DFT results

compound; space group; case; theory; result
RhHfAs; -; thin (10-10)-oriented layer, about 11 Å thick (on the ordered crystal's own axes), with Cr for the outermost Hf; PBEsol+DMFT; "largest screened d-shell local moment in the paramagnetic phase 4.057 Bohr magnetons; largest instantaneous d-shell moment m_inst 4.189 Bohr magnetons"
CaCoNiGe2; I-4m2; neutral Ge vacancy, 25-atom cell; PBEsol+DMFT; "largest screened d-shell local moment in the paramagnetic phase 0.883 Bohr magnetons; largest instantaneous d-shell moment m_inst 1.580 Bohr magnetons"
CoRhNb₂; P4/mmm, no. 123; neutral cobalt vacancy, 32-atom cell; PBEsol+DMFT; "largest screened d-shell local moment in the paramagnetic phase 0.288 Bohr magnetons; largest instantaneous d-shell moment m_inst 1.745 Bohr magnetons"
β′-MoO₃; -; nickel incorporated on the molybdenum sublattice (site 1 of 2), 1 in 8; PBEsol+DMFT; "largest screened d-shell local moment in the paramagnetic phase 0.081 Bohr magnetons; largest instantaneous d-shell moment m_inst 1.219 Bohr magnetons"
Cu₅Mo; P2/m, no. 10; -; PBEsol+DMFT; "largest screened d-shell local moment in the paramagnetic phase 0.412 Bohr magnetons; largest instantaneous d-shell moment m_inst 1.863 Bohr magnetons; quasi-particle mass in units of the bare band mass 1.227"
NiTlO₃; Pnma, no. 62; -; PBEsol+DMFT; "largest screened d-shell local moment in the paramagnetic phase 0.658 Bohr magnetons; largest instantaneous d-shell moment m_inst 1.390 Bohr magnetons; quasi-particle mass in units of the bare band mass 2.700"
rhombohedral CuLaO₃; -; cadmium incorporated on the copper sublattice, 12.5% Cd; PBEsol+DMFT; "largest screened d-shell local moment in the paramagnetic phase 0.134 Bohr magnetons; largest instantaneous d-shell moment m_inst 0.942 Bohr magnetons"
In₁₅CrNi₁₆; Fm-3m, no. 225; -; PBEsol+DMFT; "largest screened d-shell local moment in the paramagnetic phase 4.156 Bohr magnetons; largest instantaneous d-shell moment m_inst 4.273 Bohr magnetons"